AM05 predicts that Pt4ZrHfSc2La2 (space group #21) has a volume of 22.3 Å³ per atom.